{"compound": "ThRhAs", "space_group": "P4/nmm", "method": "r2SCAN", "reflectance (589 nm) [%]": 57.71, "n at 589 nm": 2.836, "k (589 nm)": 3.480, "n at 193 nm": 1.443, "k (193 nm)": 2.181}
{"compound": "Bi₂In₂S₉Sb₂", "space_group": "C2/m, #12", "method": "r²SCAN+D3(BJ)", "formation energy [eV/atom]": -0.5}
{"compound": "F₂O₃Sr₂Ti", "space_group": "P4/nmm, #129", "method": "PBEsol", "electron effective mass [m_e]": 0.81}
{"compound": "Co₂CuPtSi₆Ti₂", "space_group": "Pm, #6", "system": "constrained to the Co₂CuPtNi₂Si₆ lattice", "method": "r2SCAN", "calculated energy gap [eV]": 0.0}
{"compound": "Ag₂GdIn", "space_group": "Fm-3m, #225", "system": "[110]–[001] shear strain: +6.75%", "method": "HISS", "net magnetization [μB per atom]": 1.8}
{"compound": "Pb₅Sn₃", "space_group": "P4/mmm, #123", "method": "r²SCAN-L", "remark": "doubtful", "density of states N(E) averaged over approximately EF ± 0.2 eV [states/eV per atom]": 0.426}
{"compound": "ordered Zr₀.₅Ti₀.₅SeS", "space_group": "P2/m, #10", "system": "(100) in-plane biaxial strain of +0.75%", "method": "r²SCAN+D3(BJ)", "atomic volume [Å³/atom]": 23}
{"compound": "TiAl6", "space_group": "C2/m", "method": "r2SCAN", "density of states N(E) averaged over approximately EF ± 0.2 eV [states/eV per atom]": 0.621, "VRH shear modulus G [GPa]": 32.93, "E_Hill [GPa]": 88.82, "isotropic Poisson ratio (VRH)": 0.348, "speed of sound (longitudinal, polycrystalline) [km s⁻¹]": 6.783, "polycrystalline shear wave velocity [km s⁻¹]": 3.271}
{"compound": "Ga₆InP₇", "space_group": "I-4m2, #119", "system": "(110) in-plane biaxial strain of -1%", "method": "PET-OMat-S (machine-learned potential)", "elastic strain energy [meV atom⁻¹]": 1.714, "half-trace of the in-plane stress tensor (compression negative) [GPa]": -1.266}
{"compound": "AsCdSb", "space_group": "P3m1, #156", "method": "LDA", "lowest ω_opt(Γ) (< 0 if imaginary) [1/cm]": 94.64}
{"compound": "LaNa₂Se₄Y", "space_group": "P2/m, #10", "method": "BLYP", "remark": "doubtful", "electron effective mass [m_e]": 0.57}
{"compound": "BiH₆V", "space_group": "R-3, #148", "method": "r2SCAN", "formation energy [eV/atom]": 0.4}
{"compound": "V₄W", "space_group": "I4/m, #87", "method": "PBEsol", "elastic constant C33 [GPa]": 345.8, "elastic constant C44 [GPa]": 38.53, "isotropic Poisson ratio (VRH)": 0.384, "speed of sound (longitudinal, polycrystalline) [km s⁻¹]": 5.540, "polycrystalline shear wave velocity [km s⁻¹]": 2.408, "Debye temperature ΘD from the average sound velocity [K]": 340.1}
{"compound": "LaPtIn4Ga2", "space_group": "P4/mmm", "method": "SevenNet-0 (machine-learned potential)", "formation energy [eV/atom]": -0.5}
{"compound": "carbon disulfide", "space_group": "Cmce, #64", "system": "(010) in-plane biaxial strain of +1.5%", "method": "HSE06+BSE", "Eb^exc of the direct-exciton ground state [eV]": 2.925, "lowest dipole-allowed exciton energy [eV]": 3.444}
{"compound": "B₂O₉S₂", "space_group": "C2, #5", "system": "(001) in-plane biaxial strain of +1%", "method": "rev-vdW-DF2", "atomic volume [Å³/atom]": 11}
{"compound": "HfTiPd4", "space_group": "Pmma", "method": "OFR2", "remark": "doubtful: the cells may differ in a second way, such as a distortion that only some of them made, so their differences needn't come from the stated change", "density of states N(E) averaged over approximately EF ± 0.4 eV [states/eV per atom]": 0.556}
{"compound": "Mg2LuBiO6", "space_group": "R3", "method": "r2SCAN", "compression modulus [GPa]": 141}
{"compound": "Mg₃Pb₃SSe₅", "space_group": "P3m1, #156", "system": "[0001]–[1-100] shear strain: +3%", "method": "vdW-DF2", "calculated energy gap [eV]": 0.7}
{"compound": "As₂PbSn", "space_group": "R3m, #160", "system": "constrained to the SnSbAs₂ lattice", "method": "rVV10", "calculated energy gap [eV]": 0.0}
{"compound": "SrTe3", "space_group": "P-421m", "method": "AM05", "formation energy [eV/atom]": -0.9}
{"compound": "InNiPd₂", "space_group": "P4/mmm, #123", "method": "HSE06", "elastic constant C13 [GPa]": 120.5, "elastic constant C33 [GPa]": 191.9, "elastic constant C44 [GPa]": 72.07, "maximum atom-resolved spin moment [Bohr magnetons]": 1.158, "isotropic Poisson ratio (VRH)": 0.328, "speed of sound (longitudinal, polycrystalline) [km s⁻¹]": 4.581}
{"compound": "AgGd₂Zn", "space_group": "P4/mmm, #123", "system": "+2% equibiaxial strain in (001), other strain components zero", "method": "PBEsol+U", "calculated energy gap [eV]": 0.0}
{"compound": "CdGaSSb", "space_group": "R3m, #160", "method": "PBEsol", "formation energy [eV/atom]": -0.4}
{"compound": "InRh₄Sc₂Zn", "space_group": "R-3m, #166", "method": "HSE06", "density of states N(E) averaged over approximately EF ± 0.2 eV [states/eV per atom]": 0.256}
{"compound": "C₁₈H₁₀F₂N₂O₄", "space_group": "P2₁/c, #14", "method": "rVV10", "remark": "doubtful", "b [Å]": 3.689, "shortest F–neighbor distance in the first coordination shell [Å]": 1.371, "longest center-to-vertex distance in the F coordination polyhedron [Å]": 1.371}
{"compound": "CuPbS₃", "space_group": "P2₁/m, #11", "system": "constrained to the CuGeS₃ lattice", "method": "r²SCAN+rVV10", "remark": "doubtful: a control may not isolate what it is meant to, or may not be quite as described", "mean distance to the closest neighbouring atom [Å]": 2.313, "mean distance between the lead site and the 4 closest atoms [Å]": 2.997}
{"compound": "Mo₂Se₇Sr₃", "space_group": "I4/mmm, #139", "method": "HSE06", "net magnetization [μB per atom]": 0.3}
{"compound": "AlCl₆Cs₂Tl", "space_group": "Fm-3m, #225", "system": "(111) in-plane biaxial strain of +1.5%", "method": "GLLB-SC", "calculated energy gap [eV]": 6.4}
{"compound": "NiPdSiSr", "space_group": "P-3m1, #164", "method": "PET-OMat-S (machine-learned potential)", "remark": "without LO-TO splitting", "maximum zone-center phonon frequency (no LO-TO splitting) [1/cm]": 325}
{"compound": "GaNiZr", "space_group": "P-62m, #189", "method": "MN15-L", "calculated energy gap [eV]": 0.0}
{"compound": "AgNi₂S₄", "space_group": "P2/m, #10", "system": "(001) in-plane biaxial strain of -2.4%", "method": "r2SCAN", "atomic volume [Å³/atom]": 17}